Simulation summary

Task: estimate the DFT-LDA result for IrFeBi₂O₈ (space group No. 65).
Answer: density of electronic states g(E) within roughly 0.4 eV on either side of the Fermi level 0.625 states/eV per atom, spin polarization near the Fermi level -22.97 % and maximum spin magnetic moment on a single atom 3.295 μB

Task: estimate the DFT (PBEsol) result for Ag₁₂In₃Bi (space group No. 229) (-3.6% uniaxial strain along [001]) (remark: doubtful: the k-mesh, or the interpolation on it, may be too coarse).
Answer: density of electronic states g(E) within roughly 0.4 eV on either side of the Fermi level 0.298 states/eV per atom

Q: What does r2SCAN meta-GGA give for NaAlS₂ (space group No. 164)?
A: The formation energy is -1.39 eV atom⁻¹.

Task: estimate the GFN1-xTB (tight binding) result for ordered Si₀.₅Ge₀.₅C (space group No. 156) (at 2 GPa).
Answer: hole effective mass mh* harmonically averaged over directions 0.795 m_e

Task: estimate the DFT (PBEsol) result for Mn3Ge (space group Pm-3m) (spins parallel).
Answer: net magnetization 1.27 μB per atom
In the lab, Mn3Ge (D0_22, I4/mmm) shows a saturation moment per atom of 0.23 μB (298 K, composition Mn3.4Ge).

Task: estimate the GFN1-xTB (tight binding) result for ordered Cu₂Cd₀.₅Hg₀.₅I₄ (space group No. 38).
Answer: electron effective mass 0.31 m_e

Q: What does PET-OMAD-S (machine-learned potential) give for ordered Hg₀.₂Mg₀.₈S₀.₄Te₀.₆ (space group No. 160)?
A: The bulk elastic modulus is 42 GPa.

Q: What does SevenNet-0 (machine-learned potential) give for NaAgF₂ (space group No. 51) (remark: without LO-TO splitting)?
A: The highest phonon wavenumber at q = 0 (without LO–TO splitting) is 302 cm⁻¹.

Task: estimate the HSE06 hybrid DFT result for ordered Zn₀.₂₅Cd₀.₅Hg₀.₂₅S (space group No. 121).
Answer: V/N 24.1 Å3/atom

Q: What does PET-MAD-S 1.6+D3(BJ) (machine-learned potential) give for InGa₅P₂Sb₄ (space group No. 156) (+0.75% biaxial strain in the (0001) plane)?
A: The strain energy per atom is 1.105 meV per atom and the average of the two in-plane principal stresses (tension taken as positive) is 0.880 GPa.

Q: What does DFT (PBEsol) give for Zr₆Zn₇ (space group No. 166)?
A: The V/N is 17.2 Å3/atom.

Task: estimate the r²SCAN+D3(BJ) result for Y₃Sc₂SiTe₅ (space group No. 12) (-0.8% biaxial strain in the (010) plane).
Answer: V/N 28.7 Å3/atom

Task: estimate the r2SCAN meta-GGA result for PdAgSn₆ (space group No. 148) (on the lattice of NiAgSn6).
Answer: average distance from each atom to its closest neighbor 2.661 angstrom and average Pd-site bond length (6 nearest neighbors) 2.643 angstrom

Task: estimate the HSE06+D3(BJ) result for CN₆O (space group No. 62) (+0.75% biaxial strain in the (001) plane).
Answer: calculated band gap 4.90 eV

Task: estimate the PBEsol+DMFT result for Co₄N (space group No. 221) (at 16 GPa).
Answer: largest screened d-shell local moment in the paramagnetic phase 1.635 μB and maximum instantaneous local moment of a d shell 1.877 μB

Q: What does rVV10 give for C₃H₅N₅ (space group No. 14) (at 4 GPa)?
A: The calculated minimum direct band gap is 3.200 eV.